First-principles data

Q: What does r²SCAN+D4 give for an atomically thin sheet of In1 S1 (space group C2/m) (2 layers)?
A: The electron band mass is 0.41 m_e.

Q: What does PBEsol+D3(BJ) give for ordered CdS₀.₅Se₀.₅ (space group P3m1)?
A: The electron band mass is 0.07 m_e.

Q: What does GGA-PBE give for GaAlSbAs (space group I212121)?
A: The electron band mass is 0.04 m_e.

Task: estimate the optB88-vdW result for an atomically thin sheet of Bi2 S3 Sb2 Te3 (space group C2/m) (2 layers).
Answer: electron band mass 0.12 m_e

Q: What does optB88-vdW give for CdH2O2 (space group P-3m1)?
A: The electron band mass is 0.31 m_e.

Task: estimate the LDA (VWN) result for Mo1 Se1 Te1 (space group P6₃mc).
Answer: electron band mass 0.55 m_e

Task: estimate the non-SCC DFTB+LJ (tight binding) result for an atomically thin sheet of 3R-MoS₂ (space group R3m) (2 layers).
Answer: electron band mass 0.60 m_e

Q: What does GGA-PBE give for Ba1 Cu1 Na1 O2 (space group C2/c) (remark: doubtful)?
A: The electron band mass is 0.80 m_e.

Task: estimate the PBE+D3(BJ) result for Ge1 S3 Se3 Sn2 (space group P31m).
Answer: electron band mass 0.32 m_e

Q: What does rSCAN give for an atomically thin sheet of ordered SnS₀.₅Se₁.₅ (space group C2/m) (2 layers) (remark: doubtful)?
A: The electron band mass is 0.33 m_e.

Q: What does PW91 give for CsKTe3 (space group Cmc21)?
A: The electron band mass is 0.66 m_e.

Q: What does SCAN give for Ge1 Hf1 N8 Si4 (space group I-4)?
A: The electron band mass is 0.46 m_e.

Q: What does GGA-PBEsol give for Nb5 O15 Ta1 (space group P1) (remark: doubtful)?
A: The electron band mass is 1.99 m_e.

Q: What does GGA-PBE give for Pt1 S2 Se4 Sn2 (space group Cm) (remark: doubtful: the gap is so narrow that the bands may be inverted)?
A: The electron band mass is 0.34 m_e.

Task: estimate the PBE+D3 result for Al4 As2 P1 Sb1 (space group Cm) (remark: doubtful).
Answer: electron band mass 0.32 m_e

Task: estimate the rev-vdW-DF2 result for As1 Ca12 N4 P3 (space group Pm).
Answer: electron band mass 0.44 m_e